Calculated properties

r2SCAN predicts that Hg3Zn2S5 (space group Imm2) has an electron effective mass m* of 0.09 mₑ. r2SCAN predicts that AsBaInO6Sr (space group #216) has an electron effective mass m* of 0.19 mₑ.